crystal  space group  system  functional  remark  result  measured
rhombohedral CdPSe3  R-3  two-dimensional structure, 1 monolayer  hybrid DFT (HSE06)  -  calculated smallest direct gap 2.653 eV  -
YSc3B8  P6/mmm  neutral C interstitial, 24-atom cell, from the pure elements  rSCAN  doubtful: it includes the strain energy of another functional's geometry  formation energy 2.37 eV  -
rhombohedral NiAu(10-10)  R-3m  4.1 Å slab  DFT-PBE  -  avg. NN distance r_NN 2.509 Å; distance between the top and bottom atomic planes of the slab 2.753 Å; shortest nearest-neighbor distance 2.344 Å  -
monoclinic Ag10SbPS8  Cm  -  PBE+rVV10L  doubtful: it includes the strain energy of another functional's geometry  formation energy referenced to the Cmc21 phases of Ag5SbS4 and Ag5PS4 2.757 meV atom⁻¹  -
TiO2  Pnma  -  HSEsol  -  calculated largest energy gap near the Fermi level 4.448 eV; calculated occupied-unoccupied gap 4.448 eV  TiO2 (phase not stated): band gap 3.03 eV (0 K, direct)
trigonal Pb2SnSe3  P-3m1  neutral point defect Vac_{Se} (next to 6 Pb), cell size N_atoms = 24  DFT-PBEsol  -  mean outward relaxation of the nearest neighbours around the defect -0.093 Å; max. displacement of host atoms 0.130 Å  -
In4AlP4Sb  I-4  -  DFT-PBEsol  -  volume 25.7 Å^3/atom  -
hexagonal NaBaBi(10-10)  P-62m  22.3 Å slab  PBE+D3(BJ)  -  E_vac − E_CBM 2.29 eV  -
trigonal Mo3ReS7Te  P3m1  neutral point defect Re_{Mo} (site 1 of 3), cell size N_atoms = 36  r2SCAN+rVV10+SOC  -  average DOS within approximately ±0.4 eV of the Fermi level 0.345 states/eV per atom  -
rhombohedral ScBi2FeO6  R3  -  SevenNet-0 (machine-learned potential)  not the ground state  isotropic shear modulus μ (Hill approximation) 39.77 GPa; VRH Young's modulus 102.2 GPa; stiffness matrix element C11 161.4 GPa; stiffness matrix element C12 78.69 GPa; stiffness matrix element C13 36.22 GPa; stiffness matrix element C33 113.3 GPa  -
cubic PbGe(110)  F-43m  11.4 Å slab  DFT-PBEsol  -  workfunction 4.26 eV  -
3R-NbS2  R3m  sheet, 3 layers  rev-vdW-DF2  -  energy of cleavage 0.41 J/m²  -